Computed values

Task: estimate the PET-MAD-S 1.6 (machine-learned potential) result for SrSiSb [R3] (at a pressure of 1.5 GPa).
Answer: volume per atom 29.0 Å^3/atom

Q: What does r²SCAN+rVV10 give for GaVGe2 [R3m] (at a pressure of 2 GPa)?
A: The density of states within about 0.2 eV of the Fermi energy is 0.657 states/eV per atom and the average band velocity magnitude at EF is 4.514 10⁵ m/s.

Q: What does MACE-MPA-0 (machine-learned potential) give for BaSrIrO4 [I4mm]?
A: The C44 is 41.67 GPa.

Q: What does LDA give for VFe3N [P4/mmm]?
A: The net spin moment is 0.54 Bohr magnetons per atom.

Q: What does PBE+D3(BJ) give for W3TaS4Se4 [P-6m2]?
A: The volume per atom is 18.9 Å^3/atom.

Task: estimate the WC result for Sc3TiO6 [P-62m].
Answer: formation energy -3.30 eV/atom

Q: What does PBE give for ReRh [P4/mmm] (uniaxial strain ε = +2% along [110])?
A: The cell parameter a is 2.709 Å, the unit cell dimension c is 3.946 Å, the mass density is 16.59 g/cm^3, the mean NN distance is 2.709 Å, the minimum first-shell distance around Re is 2.709 Å and the d_max from Re to its first coordination shell is 2.769 Å.

Task: estimate the SevenNet-l3i5 (machine-learned potential) result for Ba2RuNbO6 [P4/mmm].
Answer: bulk modulus 158 GPa

Q: What does HSE06@PBE give for MgCdZnS3 [P3m1]?
A: The calculated Eg is 2.63 eV.

Task: estimate the PBE result for Al3SbAs2 [P3m1] ((0001) biaxial strain, ε = -1.5%).
Answer: cell parameter a 4.109 Å, unit cell dimension c 10.31 Å, mass density 3.885 g/cm^3, mean NN distance 2.506 Å, minimum first-shell distance around As 2.480 Å and d_max from As to its first coordination shell 2.504 Å

Task: estimate the LDA result for WSSe [P-3m1].
Answer: VRH shear modulus G 38.56 GPa, Hill-averaged Young's modulus 96.01 GPa, C11 231.4 GPa, C12 54.51 GPa and C13 22.61 GPa

Experiment gives unstrained In2O3 (cubic, Ia-3) an electron mass of 0.3 m_e.
Q: What does PBEsol give for In2O3 (diindium trioxide) [P3_121] ((11-20) biaxial strain, ε = +1%) (remark: doubtful: the gap is so narrow that the bands may be inverted)?
A: The conduction-band effective mass is 0.13 m0.

Experimentally, unstrained Cu3AsSe4 (I-42m) has a band gap of 0.88 eV (298 K).
Task: estimate the PBE result for famatinite-type Cu3AsSe4 (uniaxial strain ∥ [001]: +1.5%, transverse dimensions constant).
Answer: calculated Eg 0.00 eV

Task: estimate the PBEsol result for HfZr2O6 [Immm].
Answer: d_max from O to its first coordination shell 2.196 Å

Q: What does SevenNet-l3i5 (machine-learned potential) give for Th5Sb3 [P6_3/mcm]?
A: The minimum optical phonon frequency ω_min at the Γ point (imaginary modes negative) is 39.77 cm⁻¹.

Q: What does LDA give for Au2CuSn3 [Cm] ((010) biaxial strain, ε = -1%)?
A: The calculated Eg is 0.00 eV.

Q: What does LDA give for SnSi3 [R3m] (-0.75% biaxial strain in the (0001) plane)?
A: The calculated Eg is 0.00 eV.

Q: What does r2SCAN give for Nb3V2CN4 [Amm2]?
A: The cell parameter a is 2.791 Å, the unit-cell parameter b is 2.901 Å, the unit cell dimension c is 24.93 Å, the mass density is 7.380 g/cm^3, the mean NN distance is 2.158 Å and the minimum first-shell distance around Nb is 2.179 Å.

Task: estimate the PBEsol result for Ba2TiNbS6 [P-3m1] (uniaxial strain ∥ [1-100]: -2.4%, transverse dimensions constant) (remark: doubtful).
Answer: density of states within about 0.2 eV of the Fermi energy 0.114 states/eV per atom

Q: What does r²SCAN+rVV10 give for Sn2SSe [Pmn21] (at 2 GPa) (remark: without LO-TO splitting)?
A: The highest Γ-point phonon frequency is 266 cm⁻¹.

Task: estimate the PBE+U result for Cs5Fe3O6 [I-42d].
Answer: highest spin moment of any atom 4.110 μ_B

Task: estimate the B3LYP result for rock salt magnesium monosulfide [Fm-3m] ((001) biaxial strain, ε = -2%).
Answer: calculated minimum vertical band gap 5.604 eV

Q: What does PBEsol give for Ga2AlP3 [P3m1] (uniaxial strain ε = +2.4% along [1-100])?
A: The mean lateral strain ε_lat is -0.561 %.

Task: estimate the non-SCC DFTB+LJ (tight binding) result for a 2D sheet of BN (boron nitride) (uniaxial Δa/a0 = +2.4% at fixed transverse dimensions, with a the shortest lattice vector).
Answer: strain energy per atom 13.89 meV/atom and σ2D (uniaxial, tensile positive) 6.504 N/m